Relaxed structures from a DFT study of Ca on Hf's site next to interstitial F in HfO2 (P21/c)

They can include metastable forms and reference structures, such as a clean host or a free molecule. Learned potentials proposed many of the starting structures, and made any amorphous part.

A periodic cell (CaFHf47O96, charge -3), relaxed in HSE06:
145
Lattice="-4.2489 10.3633 -5.2169 4.2489 10.3633 5.2169 11.0918 -5.1816 -5.2374" pbc="T T T"
Hf 7.723 5.434 -8.982
O 6.146 6.569 -7.975
O 6.602 3.98 -7.857
O 6.664 9.061 -7.731
O 8.498 6.151 -7.146
O 8.501 11.265 -7.054
O 8.405 0.603 -7.033
O 3.358 6.065 -7.033
Hf 5.088 4.963 -6.76
Hf 5.082 10.161 -6.755
Ca 7.424 2.489 -6.356
Hf 2.174 7.569 -6.297
Hf 7.305 7.567 -6.349
O 9.071 -1.809 -6.077
O 3.879 3.458 -6.045
O -1.186 8.603 -6.03
O 3.904 8.654 -6.029
O 9.015 8.674 -6.024
O 8.831 4.121 -5.503
O 10.853 -3.936 -5.374
O 10.86 6.414 -5.363
O 5.747 6.493 -5.394
O 10.854 11.629 -5.391
O 5.652 1.21 -5.259
O 10.846 1.253 -5.348
O 0.622 6.442 -5.324
O 0.618 11.625 -5.32
O 5.723 11.634 -5.331
O 6.074 4.021 -5.072
O 1.103 9.104 -5.105
O 6.221 9.13 -5.123
O 8.065 6.875 -4.456
O 8.14 1.674 -4.354
O 2.957 6.894 -4.434
O 2.928 12.083 -4.388
O 8.044 12.074 -4.443
O -2.226 12.199 -4.431
Hf 9.762 -2.36 -4.158
Hf 4.673 2.789 -4.152
Hf 4.675 7.977 -4.159
Hf 9.709 2.891 -4.117
Hf 9.761 7.978 -4.147
Hf -0.475 13.184 -4.126
Hf 4.641 13.166 -4.105
Hf 9.782 13.176 -4.142
Hf -0.516 8.003 -4.049
Hf 11.968 0.24 -3.722
Hf 6.888 0.271 -3.733
Hf 1.784 5.385 -3.709
Hf 6.93 5.354 -3.729
Hf 11.976 5.382 -3.736
Hf 1.74 10.566 -3.685
Hf 6.891 10.576 -3.7
Hf 11.983 10.564 -3.689
Hf 6.87 15.769 -3.686
O -1.547 9.735 -3.61
O 8.587 -0.888 -3.417
O 3.48 4.294 -3.409
O 3.497 9.497 -3.432
O 8.567 9.455 -3.413
O 8.52 14.631 -3.413
O 3.474 14.687 -3.39
O 8.462 4.156 -3.121
O 5.354 6.49 -2.77
O 10.343 11.644 -2.836
O 5.307 1.336 -2.69
O 10.439 1.344 -2.701
O 0.278 6.452 -2.746
O 10.406 6.482 -2.744
O 0.217 11.742 -2.719
O 5.316 11.683 -2.72
O 5.293 16.886 -2.715
O 5.782 -1.331 -2.501
O 0.689 3.822 -2.519
O 5.787 3.832 -2.475
O 10.892 3.867 -2.5
O 5.793 9.013 -2.509
O 10.881 8.977 -2.527
O 0.754 9.061 -2.513
O 0.674 14.233 -2.488
O 5.768 14.208 -2.492
F -1.401 7.993 -2.038
O 2.489 0.857 -1.789
O 7.617 0.882 -1.791
O 12.72 6.028 -1.842
O 2.545 6.068 -1.821
O 7.653 6.102 -1.806
O 2.513 11.226 -1.798
O 7.62 11.228 -1.814
O 2.489 16.399 -1.79
Hf 4.219 -0.225 -1.506
Hf -0.92 4.973 -1.548
Hf 4.24 4.968 -1.548
Hf 9.327 4.956 -1.466
Hf -0.974 10.101 -1.535
Hf 4.218 10.134 -1.541
Hf 9.391 10.202 -1.528
Hf -0.891 15.339 -1.522
Hf 4.215 15.333 -1.507
Hf 1.331 2.398 -1.1
Hf 6.438 2.376 -1.068
Hf 11.551 2.371 -1.095
Hf 11.561 7.546 -1.109
Hf 1.3 7.552 -1.105
Hf 6.479 7.569 -1.101
Hf 1.315 12.727 -1.094
Hf 6.444 12.731 -1.092
Hf 1.33 17.926 -1.093
O 3.063 3.468 -0.825
O 13.26 3.475 -0.818
O 3.056 8.628 -0.821
O 8.174 8.684 -0.787
O 3.056 13.796 -0.829
O 8.116 3.5 -0.69
O 4.907 6.449 -0.14
O 9.991 6.459 -0.098
O 4.867 11.606 -0.125
O 0.236 3.937 0.11
O 5.348 3.936 0.128
O 10.461 3.926 0.12
O 0.279 9.058 0.104
O 5.363 9.112 0.101
O 10.517 9.097 0.095
O 0.237 14.271 0.114
O 5.354 14.284 0.098
O 0.251 19.467 0.061
O 2.087 6.887 0.777
O 7.201 6.915 0.809
O 12.308 6.881 0.78
O 2.067 12.074 0.802
O 7.152 12.097 0.808
O 2.032 17.288 0.823
Hf 3.792 7.981 1.055
Hf 8.923 8.018 1.079
Hf 3.797 13.155 1.069
Hf 6.017 5.405 1.518
Hf 6.01 10.577 1.518
O 2.656 14.675 1.731
O 2.615 4.338 1.805
O 2.612 9.478 1.789
O 7.724 9.5 1.816
O 4.453 6.523 2.467
O 4.436 11.68 2.481
O 4.923 9.022 2.696
Hf 3.355 10.138 3.675

A periodic cell (CaFHf47O96, charge -2, net moment 1 μB), relaxed in HSE06:
145
Lattice="-4.2489 10.3633 -5.2169 4.2489 10.3633 5.2169 11.0918 -5.1816 -5.2374" pbc="T T T"
Hf 7.677 5.434 -8.981
O 6.149 6.574 -7.968
O 6.58 3.987 -7.857
O 6.661 9.061 -7.725
O 8.445 0.659 -7.052
O 8.489 6.088 -7.128
O 3.353 6.066 -7.029
O 8.488 11.246 -7.045
Hf 5.074 4.965 -6.754
Hf 5.073 10.146 -6.742
Ca 7.392 2.48 -6.385
Hf 2.167 7.569 -6.298
Hf 7.308 7.557 -6.341
O 9.059 -1.794 -6.065
O -1.19 8.6 -6.051
O 3.886 3.458 -6.04
O 3.901 8.649 -6.031
O 9.022 8.651 -6.038
F 8.795 4.141 -5.514
O 10.841 -3.934 -5.364
O 10.864 6.418 -5.357
O 5.741 6.491 -5.376
O 10.843 11.63 -5.391
O 5.654 1.213 -5.26
O 10.813 1.279 -5.347
O 0.621 6.434 -5.317
O 0.615 11.625 -5.317
O 5.728 11.624 -5.332
O 6.101 4.026 -5.072
O 1.106 9.105 -5.116
O 6.224 9.117 -5.121
O 8.068 6.859 -4.458
O 8.131 1.718 -4.354
O 2.944 6.903 -4.423
O 2.929 12.091 -4.401
O 8.041 12.078 -4.43
O -2.23 12.182 -4.416
Hf 9.751 -2.351 -4.154
Hf 4.675 2.795 -4.155
Hf 4.668 7.978 -4.155
Hf -0.516 7.967 -4.076
Hf 9.759 7.98 -4.146
Hf -0.474 13.18 -4.136
Hf 4.645 13.168 -4.116
Hf 9.778 13.175 -4.139
Hf 9.761 2.801 -4.032
Hf 11.983 0.221 -3.718
Hf 6.882 0.276 -3.733
Hf 1.776 5.388 -3.699
Hf 6.889 5.377 -3.699
Hf 11.966 5.389 -3.732
O -1.502 9.78 -3.676
Hf 1.762 10.562 -3.706
Hf 6.884 10.571 -3.695
Hf 11.987 10.567 -3.694
Hf 6.865 15.77 -3.687
O 8.592 -0.866 -3.421
O 3.481 4.308 -3.41
O 3.507 9.51 -3.441
O 8.566 9.456 -3.419
O 8.514 14.636 -3.414
O 3.476 14.684 -3.407
O 8.516 4.21 -3.209
O 10.352 11.645 -2.832
O 5.308 1.345 -2.691
O 10.435 1.347 -2.701
O 0.246 6.48 -2.719
O 5.332 6.505 -2.75
O 10.405 6.486 -2.743
O 0.198 11.714 -2.71
O 5.312 11.691 -2.721
O 5.288 16.891 -2.713
O 5.786 -1.325 -2.508
O 0.692 3.827 -2.515
O 5.789 3.844 -2.477
O 10.907 3.851 -2.488
O 5.789 9.02 -2.506
O 10.885 8.985 -2.524
O 0.789 9.075 -2.514
O 0.669 14.214 -2.497
O 5.767 14.211 -2.492
O -1.611 8.268 -2.279
O 2.486 0.857 -1.788
O 7.617 0.88 -1.794
O 12.716 6.034 -1.846
O 2.523 6.065 -1.806
O 7.634 6.089 -1.796
O 2.512 11.238 -1.812
O 7.616 11.227 -1.812
O 2.489 16.395 -1.817
Hf -0.886 10.16 -1.618
Hf 4.216 -0.227 -1.51
Hf -0.919 4.965 -1.547
Hf 4.228 4.97 -1.54
Hf 9.324 4.962 -1.481
Hf 4.217 10.145 -1.539
Hf 9.384 10.201 -1.528
Hf -0.888 15.335 -1.52
Hf 4.215 15.334 -1.516
Hf 1.327 2.391 -1.097
Hf 6.435 2.377 -1.075
Hf 11.564 2.37 -1.072
Hf 1.3 7.561 -1.101
Hf 6.469 7.578 -1.09
Hf 11.555 7.551 -1.106
Hf 1.326 12.736 -1.085
Hf 6.443 12.735 -1.092
Hf 1.326 17.915 -1.108
O 3.055 3.464 -0.819
O 13.265 3.473 -0.813
O 3.039 8.644 -0.813
O 8.173 8.679 -0.793
O 3.053 13.806 -0.822
O 8.131 3.484 -0.734
O 4.891 6.451 -0.134
O 9.987 6.457 -0.104
O 4.869 11.608 -0.125
O 0.237 3.942 0.113
O 5.344 3.934 0.118
O 10.459 3.928 0.117
O 0.169 9.066 0.083
O 5.355 9.113 0.101
O 10.513 9.102 0.095
O 0.235 14.274 0.112
O 5.354 14.286 0.102
O 0.258 19.467 0.067
O 2.059 6.904 0.787
O 7.192 6.921 0.808
O 12.302 6.891 0.787
O 2.071 12.066 0.799
O 7.152 12.105 0.812
O 2.057 17.227 0.752
Hf 3.787 7.985 1.06
Hf 8.921 8.019 1.077
Hf 3.801 13.156 1.073
Hf 6.016 5.404 1.51
Hf 6.012 10.581 1.518
O 2.618 4.34 1.796
O 2.59 9.473 1.79
O 7.725 9.507 1.808
O 2.646 14.654 1.751
O 4.443 6.515 2.466
O 4.434 11.683 2.487
O 4.908 9.023 2.689
Hf 3.349 10.14 3.67

A periodic cell (CaFHf47O96, charge -1), relaxed in HSE06:
145
Lattice="-4.2489 10.3633 -5.2169 4.2489 10.3633 5.2169 11.0918 -5.1816 -5.2374" pbc="T T T"
Hf 7.703 5.41 -8.942
O 6.157 6.58 -7.958
O 6.556 3.992 -7.836
O 6.659 9.072 -7.729
O 9.185 2.384 -7.502
O 8.769 1.028 -7.24
O 3.356 6.091 -7.052
O 8.505 6.133 -7.105
O 8.496 11.261 -7.059
Hf 5.057 4.982 -6.751
Hf 5.07 10.149 -6.738
Ca 7.261 2.488 -6.324
Hf 2.165 7.574 -6.294
Hf 7.299 7.572 -6.335
O 8.998 -1.628 -6.012
O 3.876 3.47 -6.028
O -1.233 8.633 -5.983
O 3.887 8.676 -6.002
O 9.013 8.673 -6.022
F 8.827 4.027 -5.679
O 10.848 -3.932 -5.361
O 10.866 6.449 -5.364
O 5.742 6.498 -5.367
O 10.844 11.62 -5.395
O 5.639 1.199 -5.253
O 10.857 1.241 -5.349
O 0.634 6.432 -5.339
O 0.616 11.608 -5.314
O 5.739 11.629 -5.335
O 6.087 4.031 -5.062
O 1.081 9.08 -5.081
O 6.223 9.124 -5.117
O 8.073 6.864 -4.459
O 8.149 1.662 -4.398
O 2.969 6.883 -4.441
O -2.183 12.112 -4.431
O 2.932 12.057 -4.416
O 8.061 12.069 -4.438
Hf 9.755 -2.347 -4.143
Hf 4.662 2.79 -4.141
Hf 9.759 2.784 -4.059
Hf 4.67 7.987 -4.15
Hf 9.746 7.989 -4.143
Hf -0.466 13.174 -4.142
Hf 4.642 13.164 -4.128
Hf 9.778 13.188 -4.132
Hf -0.593 7.917 -4.044
Hf 11.955 10.549 -3.78
Hf 11.99 0.224 -3.71
Hf 6.877 0.259 -3.715
Hf 1.807 5.39 -3.729
Hf 6.874 5.39 -3.703
Hf 11.976 5.393 -3.722
Hf 1.753 10.544 -3.709
Hf 6.884 10.583 -3.699
Hf 6.866 15.774 -3.704
O -1.599 9.615 -3.453
O 8.571 -0.9 -3.381
O 3.485 4.291 -3.395
O 3.469 9.475 -3.41
O 8.573 9.46 -3.406
O 8.503 14.631 -3.408
O 3.461 14.654 -3.408
O 8.543 4.235 -3.294
O 10.424 11.629 -2.826
O 5.305 1.339 -2.685
O 10.435 1.354 -2.711
O 0.296 6.437 -2.743
O 5.327 6.51 -2.743
O 10.42 6.517 -2.746
O 0.198 11.703 -2.714
O 5.307 11.69 -2.728
O 5.292 16.889 -2.735
O 5.777 -1.326 -2.491
O 0.72 3.804 -2.507
O 5.799 3.844 -2.478
O 10.907 3.859 -2.49
O 0.664 9.027 -2.474
O 5.786 9.03 -2.51
O 10.925 9.043 -2.506
O 0.669 14.211 -2.502
O 5.763 14.216 -2.497
O 12.749 6.085 -1.859
O 2.523 16.441 -1.891
O 2.503 0.845 -1.806
O 7.627 0.895 -1.81
O 2.541 6.065 -1.81
O 7.64 6.086 -1.818
O 2.503 11.236 -1.823
O 7.624 11.249 -1.826
Hf -0.858 10.232 -1.575
Hf 4.214 -0.249 -1.493
Hf -0.765 4.895 -1.536
Hf 4.234 4.962 -1.534
Hf 9.322 4.961 -1.503
Hf 4.218 10.145 -1.537
Hf 9.362 10.19 -1.52
Hf -0.898 15.33 -1.539
Hf 4.218 15.346 -1.531
Hf 1.358 2.342 -1.087
Hf 6.43 2.369 -1.08
Hf 11.565 2.381 -1.074
Hf 1.32 7.545 -1.097
Hf 6.463 7.571 -1.1
Hf 11.562 7.568 -1.104
Hf 1.347 12.743 -1.096
Hf 6.437 12.743 -1.094
Hf 1.323 17.904 -1.134
O 3.056 3.458 -0.808
O 8.134 3.48 -0.761
O 13.261 3.493 -0.796
O 3.025 8.659 -0.801
O 8.163 8.682 -0.797
O 3.028 13.854 -0.79
O 4.89 6.448 -0.135
O 10 6.456 -0.128
O 4.861 11.612 -0.13
O 0.267 3.908 0.113
O 5.348 3.921 0.113
O 10.454 3.928 0.111
O 0.16 9.08 0.094
O 5.353 9.109 0.095
O 10.499 9.096 0.106
O 0.234 14.274 0.1
O 5.344 14.281 0.107
O 0.264 19.449 0.084
O 2.112 17.073 0.621
O 2.071 6.9 0.789
O 7.207 6.896 0.767
O 12.327 6.882 0.755
O 2.083 12.046 0.77
O 7.153 12.091 0.803
Hf 3.785 7.99 1.064
Hf 8.914 8.009 1.074
Hf 3.79 13.154 1.078
Hf 6.02 5.404 1.492
Hf 6.013 10.573 1.51
O 2.607 4.316 1.799
O 2.581 9.467 1.81
O 7.709 9.468 1.828
O 2.588 14.582 1.862
O 4.441 6.51 2.46
O 4.444 11.678 2.485
O 4.904 9.026 2.688
Hf 3.356 10.144 3.681

A periodic cell (CaFHf47O96, charge -1), relaxed in HSE06:
145
Lattice="-4.2489 10.3633 -5.2169 4.2489 10.3633 5.2169 11.0918 -5.1816 -5.2374" pbc="T T T"
Hf 7.592 5.458 -8.962
O 6.14 6.582 -7.958
O 6.552 3.985 -7.839
O 6.663 9.057 -7.718
O 8.534 0.795 -7.109
O 8.487 6.05 -7.105
O 3.355 6.062 -7.035
O 8.499 11.244 -7.041
Hf 5.06 4.961 -6.738
Hf 5.08 10.148 -6.733
Ca 7.311 2.455 -6.353
Hf 2.198 7.569 -6.319
Hf 7.314 7.559 -6.322
O -1.183 8.619 -6.052
O 9.033 -1.738 -6.043
O 3.885 3.457 -6.03
O 3.913 8.64 -6.027
O 9.029 8.647 -6.031
F 8.876 3.918 -5.63
O 10.824 -3.918 -5.352
O 5.743 6.489 -5.363
O 10.862 11.639 -5.381
O 5.644 1.207 -5.252
O 10.824 1.29 -5.346
O 0.638 6.433 -5.333
O 10.865 6.435 -5.345
O 0.615 11.61 -5.306
O 5.731 11.622 -5.326
O 6.103 4.025 -5.061
O 1.121 9.097 -5.122
O 6.228 9.112 -5.114
O 8.076 6.86 -4.454
O 2.942 6.899 -4.423
O -2.191 12.082 -4.422
O 2.926 12.094 -4.394
O 8.042 12.075 -4.427
O 8.123 1.705 -4.328
Hf -0.424 7.898 -4.175
Hf 9.738 -2.329 -4.15
Hf 4.673 2.791 -4.146
Hf 4.667 7.976 -4.146
Hf 9.762 7.998 -4.133
Hf -0.472 13.174 -4.135
Hf 4.653 13.165 -4.126
Hf 9.77 13.172 -4.133
Hf 9.768 2.782 -4.031
Hf 11.991 0.215 -3.708
Hf 6.877 0.266 -3.719
Hf 1.792 5.374 -3.69
Hf 6.877 5.388 -3.692
Hf 11.981 5.394 -3.714
Hf 1.771 10.563 -3.702
Hf 6.879 10.572 -3.69
Hf 12.003 10.589 -3.693
Hf 6.866 15.767 -3.702
O -1.552 9.666 -3.6
O 8.585 -0.866 -3.403
O 3.484 4.302 -3.396
O 3.493 9.5 -3.432
O 8.565 9.459 -3.412
O 8.511 14.638 -3.416
O 3.479 14.679 -3.42
O 8.552 4.26 -3.283
O 10.356 11.641 -2.825
O 5.307 1.346 -2.683
O 10.442 1.334 -2.693
O 0.242 6.496 -2.726
O 5.319 6.508 -2.737
O 10.417 6.502 -2.738
O -1.77 8.584 -2.652
O 0.188 11.708 -2.7
O 5.303 11.69 -2.72
O 5.296 16.888 -2.723
O 5.789 -1.33 -2.511
O 0.698 3.829 -2.506
O 5.793 3.844 -2.471
O 10.912 3.845 -2.49
O 5.783 9.023 -2.504
O 10.9 9.011 -2.514
O 0.72 9.065 -2.517
O 0.676 14.212 -2.497
O 5.77 14.207 -2.499
O 2.497 0.863 -1.8
O 7.607 0.861 -1.774
O 12.729 6.047 -1.838
O 2.52 6.056 -1.8
O 7.626 6.077 -1.794
O 2.497 11.23 -1.807
O 7.61 11.229 -1.809
O 2.507 16.408 -1.842
Hf -0.83 10.229 -1.552
Hf 4.228 -0.218 -1.53
Hf -0.908 4.969 -1.547
Hf 4.232 4.964 -1.527
Hf 9.324 4.965 -1.499
Hf 4.219 10.148 -1.533
Hf 9.373 10.195 -1.524
Hf -0.881 15.334 -1.514
Hf 4.222 15.329 -1.537
Hf 1.33 2.378 -1.089
Hf 6.439 2.373 -1.072
Hf 11.568 2.369 -1.071
Hf 1.319 7.559 -1.092
Hf 6.465 7.576 -1.088
Hf 11.552 7.56 -1.103
Hf 6.44 12.734 -1.089
Hf 1.346 12.758 -1.076
Hf 1.333 17.91 -1.114
O 3.044 3.462 -0.798
O 8.145 3.467 -0.767
O 13.272 3.47 -0.809
O 3.039 8.646 -0.809
O 8.172 8.669 -0.801
O 3.059 13.816 -0.818
O 4.887 6.446 -0.126
O 9.987 6.454 -0.115
O 4.866 11.609 -0.12
O 0.246 3.934 0.122
O 5.342 3.924 0.12
O 10.461 3.927 0.108
O 0.193 9.09 0.085
O 5.353 9.111 0.103
O 10.508 9.101 0.097
O 0.242 14.282 0.115
O 5.355 14.291 0.104
O 0.264 19.479 0.087
O 2.119 17.187 0.698
O 2.066 6.9 0.792
O 7.191 6.92 0.801
O 12.301 6.897 0.785
O 2.078 12.068 0.798
O 7.15 12.108 0.813
Hf 3.792 7.983 1.068
Hf 8.919 8.012 1.071
Hf 3.807 13.158 1.083
Hf 6.019 5.404 1.505
Hf 6.014 10.581 1.517
O 2.611 4.312 1.81
O 2.596 9.473 1.802
O 7.731 9.508 1.798
O 2.634 14.631 1.779
O 4.445 6.511 2.473
O 4.439 11.686 2.499
O 4.914 9.024 2.696
Hf 3.351 10.138 3.676

A periodic cell (CaFHf47O96, charge -3), relaxed in HSE06:
145
Lattice="-4.2489 10.3633 -5.2169 4.2489 10.3633 5.2169 11.0918 -5.1816 -5.2374" pbc="T T T"
Hf 7.727 5.437 -9.009
O 6.145 6.574 -7.978
O 6.607 3.988 -7.875
O 6.662 9.063 -7.732
O 8.478 6.09 -7.147
O 8.389 0.575 -7.03
O 3.354 6.063 -7.026
O 8.484 11.243 -7.046
Hf 5.089 4.962 -6.766
Hf 5.072 10.146 -6.75
Ca 7.502 2.498 -6.426
Hf 7.307 7.552 -6.357
Hf 2.149 7.57 -6.285
O 9.072 -1.82 -6.083
O 9.024 8.646 -6.053
O 3.889 3.456 -6.049
O -1.19 8.575 -6.046
O 3.899 8.651 -6.038
F 8.756 4.267 -5.455
O 10.848 -3.938 -5.38
O 10.867 6.412 -5.358
O 5.744 6.488 -5.388
O 10.839 11.624 -5.397
O 5.662 1.214 -5.267
O 10.828 1.234 -5.314
O 0.62 6.426 -5.31
O 0.618 11.634 -5.331
O 5.727 11.624 -5.335
O 6.108 4.019 -5.085
O 1.104 9.105 -5.115
O 6.225 9.118 -5.129
O 8.06 6.867 -4.461
O 8.139 1.722 -4.373
O 2.953 6.905 -4.427
O 2.935 12.095 -4.41
O 8.042 12.08 -4.43
O -2.26 12.254 -4.41
Hf 9.759 -2.359 -4.162
Hf 4.684 2.794 -4.165
Hf 4.673 7.979 -4.163
Hf 9.759 7.967 -4.159
Hf 9.766 2.806 -4.051
Hf -0.473 13.179 -4.139
Hf 4.643 13.171 -4.111
Hf 9.788 13.177 -4.144
Hf -0.581 8.011 -3.965
Hf 11.983 0.221 -3.726
Hf 6.886 0.283 -3.744
Hf 1.776 5.393 -3.707
Hf 6.905 5.364 -3.71
Hf 11.963 5.389 -3.737
O -1.487 9.841 -3.743
Hf 1.758 10.566 -3.718
Hf 6.888 10.57 -3.698
Hf 11.973 10.551 -3.695
Hf 6.867 15.772 -3.678
O 3.524 9.52 -3.454
O 8.596 -0.864 -3.434
O 3.485 4.309 -3.419
O 8.571 9.457 -3.428
O 8.522 14.636 -3.417
O 3.476 14.69 -3.399
O 8.506 4.175 -3.177
O 5.344 6.502 -2.762
O 10.349 11.647 -2.837
O 5.312 1.345 -2.698
O 10.432 1.356 -2.705
O 0.26 6.442 -2.727
O 10.399 6.479 -2.743
O 0.212 11.724 -2.725
O 5.32 11.692 -2.723
O 5.285 16.892 -2.709
O 5.783 -1.324 -2.507
O 0.684 3.82 -2.523
O 5.791 3.847 -2.484
O 10.904 3.853 -2.48
O 5.796 9.015 -2.508
O 10.875 8.968 -2.534
O 0.846 9.097 -2.526
O 0.671 14.217 -2.498
O 5.768 14.213 -2.488
O -1.379 8.168 -1.983
O 2.476 0.848 -1.776
O 7.625 0.892 -1.807
O 12.711 6.025 -1.84
O 2.519 6.077 -1.809
O 7.644 6.092 -1.802
O 2.526 11.248 -1.82
O 7.621 11.223 -1.813
O 2.474 16.38 -1.787
Hf -0.93 10.097 -1.653
Hf -0.928 4.975 -1.551
Hf 4.218 4.98 -1.551
Hf 4.203 -0.243 -1.489
Hf 9.328 4.957 -1.474
Hf 4.208 10.135 -1.544
Hf 9.394 10.206 -1.532
Hf -0.887 15.337 -1.527
Hf 4.212 15.334 -1.501
Hf 1.325 2.403 -1.105
Hf 6.434 2.382 -1.082
Hf 11.562 2.369 -1.074
Hf 11.557 7.546 -1.107
Hf 1.231 7.573 -1.11
Hf 6.475 7.575 -1.094
Hf 1.315 12.719 -1.094
Hf 6.445 12.731 -1.093
Hf 1.329 17.925 -1.102
O 3.065 3.46 -0.838
O 13.264 3.47 -0.817
O 3.025 8.642 -0.822
O 8.176 8.682 -0.79
O 3.053 13.797 -0.826
O 8.126 3.496 -0.717
O 4.897 6.454 -0.142
O 9.987 6.456 -0.097
O 4.871 11.604 -0.128
O 0.252 19.466 0.049
O 0.232 3.936 0.102
O 5.346 3.941 0.117
O 10.461 3.926 0.124
O 0.195 9.065 0.128
O 5.354 9.111 0.096
O 10.517 9.101 0.093
O 0.232 14.271 0.106
O 5.357 14.277 0.1
O 2.053 6.909 0.781
O 7.194 6.92 0.813
O 12.301 6.891 0.787
O 2.071 12.068 0.8
O 7.157 12.099 0.811
O 1.997 17.292 0.833
Hf 3.773 7.982 1.043
Hf 8.923 8.023 1.081
Hf 3.798 13.156 1.067
Hf 6.013 5.404 1.515
Hf 6.009 10.577 1.516
O 2.654 14.677 1.725
O 2.634 4.36 1.782
O 2.597 9.479 1.786
O 7.721 9.503 1.816
O 4.444 6.518 2.461
O 4.433 11.679 2.477
O 4.912 9.019 2.685
Hf 3.351 10.138 3.665

A periodic cell (CaFHf47O96, charge -2, net moment 1 μB), relaxed in HSE06:
145
Lattice="-4.2489 10.3633 -5.2169 4.2489 10.3633 5.2169 11.0918 -5.1816 -5.2374" pbc="T T T"
Hf 7.722 5.423 -8.977
O 6.154 6.564 -7.964
O 6.609 3.972 -7.847
O 6.669 9.053 -7.729
O 8.498 6.11 -7.121
O 8.422 0.629 -7.031
O 3.353 6.059 -7.03
O 8.504 11.246 -7.041
Hf 5.082 4.961 -6.764
Hf 5.078 10.147 -6.748
Ca 7.375 2.462 -6.328
Hf 2.17 7.565 -6.3
Hf 7.308 7.565 -6.343
O 9.072 -1.808 -6.075
O 3.883 3.448 -6.052
O -1.177 8.596 -6.037
O 3.902 8.643 -6.031
O 9.028 8.657 -6.038
O 10.852 -3.938 -5.366
O 8.804 4.131 -5.415
O 10.865 6.42 -5.359
O 5.74 6.491 -5.376
O 10.862 11.628 -5.381
O 10.843 1.254 -5.327
O 0.615 6.443 -5.322
O 0.617 11.625 -5.314
O 5.728 11.628 -5.331
O 5.651 1.205 -5.25
O 6.069 4.025 -5.074
O 1.105 9.108 -5.108
O 6.22 9.124 -5.124
O 8.053 6.888 -4.451
O 2.94 6.907 -4.422
O 2.926 12.11 -4.401
O 8.043 12.081 -4.429
O -2.227 12.197 -4.417
O 8.146 1.681 -4.324
Hf 9.764 -2.366 -4.154
Hf 4.661 2.792 -4.153
Hf 4.659 7.99 -4.157
Hf 9.796 2.777 -4.087
Hf -0.51 8.016 -4.063
Hf 9.757 7.987 -4.148
Hf -0.47 13.178 -4.137
Hf 4.651 13.171 -4.134
Hf 9.789 13.175 -4.136
Hf 11.995 0.212 -3.712
Hf 6.884 0.26 -3.722
Hf 1.769 5.394 -3.701
Hf 6.856 5.398 -3.732
Hf 11.982 5.383 -3.734
Hf 1.757 10.575 -3.701
Hf 6.885 10.576 -3.697
Hf 11.987 10.573 -3.682
Hf 6.87 15.765 -3.692
O -1.532 9.733 -3.611
O 8.593 -0.888 -3.416
O 3.477 4.31 -3.413
O 3.498 9.517 -3.442
O 8.568 9.463 -3.419
O 8.529 14.639 -3.419
O 3.487 14.697 -3.426
O 8.529 4.254 -3.315
O 5.321 6.513 -2.753
O 10.343 11.643 -2.823
O 5.305 1.346 -2.685
O 10.45 1.323 -2.69
O 0.242 6.489 -2.729
O 10.408 6.485 -2.749
O 0.199 11.722 -2.703
O 5.307 11.696 -2.729
O 5.293 16.888 -2.722
O 5.781 -1.33 -2.503
O 0.689 3.83 -2.517
O 5.794 3.849 -2.487
O 10.891 3.84 -2.507
O 5.787 9.022 -2.508
O 10.883 8.983 -2.526
O 0.749 9.072 -2.52
O 0.683 14.219 -2.497
O 5.771 14.21 -2.504
F -1.462 8.115 -1.864
O 2.486 0.852 -1.784
O 7.606 0.859 -1.779
O 12.713 6.02 -1.838
O 2.52 6.059 -1.808
O 7.627 6.069 -1.809
O 2.505 11.23 -1.806
O 7.608 11.219 -1.807
O 2.486 16.39 -1.789
Hf -0.901 10.175 -1.57
Hf 4.219 -0.221 -1.509
Hf -0.921 4.966 -1.546
Hf 4.228 4.969 -1.543
Hf 9.341 4.982 -1.501
Hf 4.219 10.145 -1.538
Hf 9.382 10.199 -1.527
Hf -0.876 15.338 -1.517
Hf 4.221 15.337 -1.52
Hf 1.327 2.394 -1.096
Hf 6.436 2.379 -1.085
Hf 11.566 2.366 -1.078
Hf 1.305 7.562 -1.1
Hf 6.47 7.572 -1.094
Hf 11.563 7.552 -1.108
Hf 1.331 12.742 -1.085
Hf 6.439 12.735 -1.097
Hf 1.333 17.926 -1.091
O 3.063 3.461 -0.824
O 8.157 3.47 -0.798
O 13.27 3.468 -0.817
O 3.053 8.632 -0.825
O 8.175 8.667 -0.799
O 3.064 13.799 -0.833
O 4.896 6.447 -0.134
O 9.984 6.448 -0.117
O 4.864 11.608 -0.126
O 0.24 3.934 0.112
O 5.353 3.936 0.115
O 10.464 3.934 0.103
O 0.259 9.067 0.095
O 5.36 9.112 0.1
O 10.513 9.093 0.095
O 0.242 14.276 0.114
O 5.356 14.291 0.096
O 0.257 19.468 0.065
O 2.074 6.899 0.789
O 7.191 6.922 0.809
O 12.301 6.888 0.783
O 2.07 12.078 0.805
O 7.143 12.105 0.812
O 2.033 17.311 0.845
Hf 3.793 7.98 1.061
Hf 8.918 8.017 1.077
Hf 3.804 13.16 1.071
Hf 6.016 5.404 1.514
Hf 6.009 10.579 1.519
O 2.656 14.677 1.736
O 2.635 4.341 1.799
O 2.611 9.481 1.788
O 7.727 9.507 1.808
O 4.451 6.52 2.473
O 4.436 11.685 2.485
O 4.922 9.02 2.698
Hf 3.356 10.139 3.678
